formula; space group; case; method; remark; result
potassium trichloride (KCl3); R-3m; -; vdW-DF-cx; -; enthalpy of formation -1.27 eV/atom
Mg2SiS4; P-3m1; -; r2SCAN meta-GGA; -; bulk elastic modulus 58 GPa
ScYSe; P4/nmm; -; r2SCAN meta-GGA; -; volume 21.9 Å3/atom
Ga3Al2N3As2; C2; -1.5% (001) biaxial strain; r2SCAN meta-GGA; -; calculated Eg^dir 1.657 eV
nickel pyrovanadate (Ni2V2O7); C2/c; same cell size and shape as Zn2V2O7; PBEsol+DMFT; -; "max. long-lived d moment (PM state) 1.846 μB; highest instantaneous on-site magnetic moment of the d electrons 1.894 μB"
Rb3K3H4Br2; C2; -; HSE06 hybrid DFT; -; volume 30.9 Å3/atom
graphite (C); P63/mmc; +1.5% shear strain between [11-20] and [0001]; r²SCAN+rVV10; -; "mean nearest-neighbor separation 1.418 Å; shortest C–neighbor distance in the first coordination shell 1.418 Å; longest center-to-vertex distance in the C coordination polyhedron 1.418 Å"
SnWS3Se; C2/m; -; DFT-LDA; -; N(E) within ~0.4 eV of EF 0.456 states/eV per atom
TiPd3TeSe7; Cm; -; DFT-LDA; -; N(E) within ~0.4 eV of EF 0.396 states/eV per atom
MgSc2S4; R-3m; -; rev-vdW-DF2; -; enthalpy of formation -1.70 eV/atom
Cr5VTa4; P4/mmm; -; HSE06 hybrid DFT; doubtful: it includes the strain energy of another functional's geometry; enthalpy of formation 0.47 eV/atom
RuCoTi2Ge2; Pmc21; -; r2SCAN meta-GGA; -; enthalpy of formation -0.59 eV/atom
V6GeSn; Pm-3; at a pressure of 6 GPa; DFT (PBEsol); -; volume 13.5 Å3/atom
InCs2F5; P4/mmm; -; DFT (PBEsol); -; enthalpy of formation -2.73 eV/atom
ZnCu6Ni; P4/mmm; +1.5% (001) biaxial strain; BLYP; -; N(E) within ~0.2 eV of EF 0.337 states/eV per atom
PbAg2GeO4; I222; -; HSE06 hybrid DFT; -; calculated VBM–CBM gap 1.86 eV